Calculated properties

RhCl(CO)$_{2}$_ads + BH$_{2}$_ads → Rh(CO)$_{2}$_ads + BH$_{2}$Cl_ads over Rh(100); harmonic transition-state theory on rev-vdW-DF2 (remark: this method missed its lab check on barriers; only an estimate, as no saddle converged; further bonds break past the saddle); log10 of the forward rate constant in s⁻¹ (200 °C, per site at unit coverages): 0.4; log10 of the forward rate constant in s⁻¹ (300 °C, per site at unit coverages): 2.6; log10 of the forward rate constant in s⁻¹ (400 °C, per site at unit coverages): 4.1; log10 of the backward rate constant in s⁻¹ (300 °C, per site at unit coverages): 10.1
the reaction HCHO* → CH2* + O* on Ru(0001) precovered with 11.8 F per nm², 1.02 nm² cell; harmonic transition-state theory on optB88-vdW//rev-vdW-DF2 (remark: the same calculation in rev-vdW-DF2 missed its lab check on clean surfaces' barriers; the barrier may be far too high, as the path may not begin at the reactant's lowest pose); log10 of the forward rate constant in s⁻¹ (200 °C): -10.5; log10 of the forward rate constant in s⁻¹ (300 °C): -6.6; log10 of the forward rate constant in s⁻¹ (400 °C): -3.8; log10 of the backward rate constant in s⁻¹ (300 °C, per site at unit coverages): 1.0; log10 of the reaction probability per collision from the gas (300 °C, if the layer doesn't block it): -12.9